At the MS0 level, MgLa<sub>3</sub>Ce<sub>3</sub>Sn (space group P-4m2) (remark: doubtful) shows a volume of 30.3 Å³ per atom. According to HSE06 hybrid DFT, a 2D sheet of MnC2O6 (space group R-3) (4-layer stack) has a calculated band gap of 3.32 eV. At the HSE06+BSE level, ordered Al<sub>0.5</sub>Ga<sub>0.5</sub>GeS<sub>3</sub> (space group P312) shows a reflectance at 589 nm of 25.36 % and a refractive index at 589 nm of 3.029. According to MS1, the (100) surface of InAl8 (space group I4/mmm) (17.6 Å film) (remark: doubtful: it includes the strain energy of another functional's geometry) has a surface energy of 0.96 J/m². At the WC level, a (110)-oriented surface of Hf<sub>3</sub>Mn<sub>2</sub>Fe (space group P4/mmm) (8.8 Å slab) (remark: doubtful: it includes the strain energy of another functional's geometry) shows a surface energy of 2.44 J/m². According to rVV10, Ta5Te2 (space group I4/mmm) has a volume of 21.9 Å³ per atom. At the HISS+SOC level, the (100) surface of TiRh2 (space group Cmmm) (7.6 Å film) shows a calculated band gap of 0.00 eV. According to PET-OMat-S (machine-learned potential), the (100) surface of HgS (space group Pmmn) (4.2 Å film) has a surface energy of 0.10 J/m². According to r2SCAN meta-GGA, the Al2MnWO8(100) surface (space group Cmmm) (d_slab = 9.3 Å) has a largest spin moment on one atom of 3.519 μB. According to PBEsol+SOC, Zn substituting for Mn in MnGaGe (space group P4/nmm) (1 in 8) has a density of states within about 0.4 eV of the Fermi level of 0.554 states/eV per atom and a largest orbital moment on one atom, in size of 0.031 μB. According to r2SCAN+SOC, In substituting for Au in Y5Rh2Au (space group Fmmm) (1 in 4) (remark: doubtful: it includes the strain energy of another functional's geometry) has a substitution energy of 0.60 eV. According to r2SCAN meta-GGA, molybdenum substituting for gold in tetra-auricupride (AuCu) (substituted fraction x = 1/16) has a density of states within about 0.4 eV of the Fermi level of 0.363 states/eV per atom. According to rev-vdW-DF2, ordered Rb<sub>1.5</sub>KLi<sub>0.5</sub>Bi (space group R-3m) has a shear modulus (Hill average) of 5.23 GPa, a Young's modulus (Hill average) of 13.57 GPa, an elastic constant C11 of 24.16 GPa, an elastic constant C12 of 8.35 GPa, an elastic constant C13 of 2.11 GPa and an elastic constant C33 of 26.53 GPa. At the DFT (PBEsol) level, IrCo<sub>2</sub>Ga (space group F-43m) shows an energy of formation of -0.09 eV per atom. According to r2SCAN meta-GGA, the CaMnNiP2(100) surface (space group I-4m2) (d_slab = 5.7 Å) has a net moment of 0.53 μB per atom. According to HSE06 hybrid DFT, ruthenium substituting for zirconium (site 1 of 4) in Zr<sub>5</sub>Te<sub>6</sub> (space group P-3m1) (substituted fraction x = 1/15) (remark: doubtful: it includes the strain energy of another functional's geometry) has a substitution energy of 3.43 eV.